ScSb3S6 (space group Pmn2_1) was studied in r²SCAN+rVV10, where its crystal density equals 4.29 g/cm^3, its signed distance to the hull of all other phases (positive above) equals 46 meV atom⁻¹ and its E_coh per atom equals 3.85 eV/atom.
Within r2SCAN, Ba4Sb2O9 (space group P21/c) is found to have a crystal density of 6.29 g/cm^3, a signed distance to the hull of all other phases (positive above) of 21 meV atom⁻¹ and an E_coh per atom of 5.05 eV/atom.
the molybdenum technetium boride Mo2TcB2 (space group Cmmm) was studied in r2SCAN, where its crystal density equals 9.30 g/cm^3, its E_coh per atom equals 6.38 eV/atom and its density of states at the Fermi level equals 0.428 per eV per atom.
the calcium manganese germanide CaMn3Ge (space group I4/mmm) was studied in r2SCAN, where its crystal density equals 4.85 g/cm^3, its signed distance to the hull of all other phases (positive above) equals 60 meV atom⁻¹, its E_coh per atom equals 3.44 eV/atom and its density of states at the Fermi level equals 0.48 per eV per atom.
Within r2SCAN, GaSi3 (space group P3) is found to have a crystal density of 3.13 g/cm^3, a signed distance to the hull of all other phases (positive above) of 30 meV atom⁻¹, an E_coh per atom of 4.18 eV/atom and a density of states at the Fermi level of 0.06 per eV per atom.
Within r2SCAN, Zn3Be2SiP2Se4 (space group Cm) is found to have a crystal density of 4.36 g/cm^3, a signed distance to the hull of all other phases (positive above) of 77 meV atom⁻¹ and an E_coh per atom of 3.45 eV/atom.
Within r2SCAN, silver aluminium oxide (space group Pna2_1) is found to have a crystal density of 5.44 g/cm^3, a signed distance to the hull of all other phases (positive above) of 83 meV atom⁻¹ and an E_coh per atom of 5.13 eV/atom.
Within r2SCAN, Nd2Fe2O3Se2 (space group I4/mmm) is found to have a crystal density of 6.65 g/cm^3 and a signed distance to the hull of all other phases (positive above) of 46 meV atom⁻¹.
ZnFe2GeN4 (space group I-4) was studied in r2SCAN, where its crystal density equals 5.62 g/cm^3, its signed distance to the hull of all other phases (positive above) equals 56 meV atom⁻¹ and its E_coh per atom equals 4.42 eV/atom.
Within r²SCAN+rVV10, the Mn-Sn compound Mn3Sn (space group Pmmn) is found to have a crystal density of 7.39 g/cm^3, an E_coh per atom of 3.53 eV/atom and a density of states at the Fermi level of 0.652 per eV per atom.
Within HSE06, the strontium lanthanum rhenium oxide SrLa2Re4O12 (space group R3) (no spin) is found to have a crystal density of 8.50 g/cm^3.
Within r2SCAN, vanadium(V) oxide arsenate (space group P1) is found to have a crystal density of 3.03 g/cm^3, a signed distance to the hull of all other phases (positive above) of 277 meV atom⁻¹ and an E_coh per atom of 4.69 eV/atom.